- orthorhombic NiGe2 [Cmce]: MACE-MPA-0 (machine-learned potential) volume 15.4 Å³ per atom
- alpha-Mg2P2O7: TASK calculated band gap 8.12 eV